Simulation summary

tetragonal Ag₆Cu [I4/mmm], neutral point defect Vac_Ag (site 2 of 3), 35-atom cell, Cu-rich / PET-MAD-S 1.6 (machine-learned potential) / formation energy: 0.95 eV